First-principles data

Within rev-vdW-DF2, atomic Cl adsorbed on Si-terminated tetragonal WSi2(112) precovered with 2.4 O per nm² (1.24 nm² cell) (remark: the surface itself rearranges; the layer has a lower arrangement that the search missed) is found to have a shortest bond from adsorbate Cl to surface Si of 2.10 Å.